According to r²SCAN + T-matrix and Boltzmann transport, F on As's site in zinc-blende GaAs (space group F-43m) (charge +2, F relaxed off the site, no free-carrier scattering, 1e20 defects/cm³, 300 K, relaxation-time approximation) (remark: this method missed its lab check on dopants that give free carriers; the defect's scattering is probably a little low) has a frequency at which the cumulative κ_L reaches 50% of its total of 1.3 THz and a cutoff phonon mean free path for 50% accumulation of κ_lat of 150 nm.
At the GGA-PBEsol level, the (010) 180° domain wall in orthorhombic Pca21 ZrO2 (with the tetragonal pattern reversed and the polar layers shifted by half a cell, strained across the polar axis by 0% along a and +3% along b) (remark: not checked against measurements) shows a polarization change across the domain wall, O staying in its cation tetrahedron of 99.2 μC/cm².